Simulation summary

Zn2Mn3O8 (C2/m) / WC / net magnetization 0.69 Bohr magnetons per atom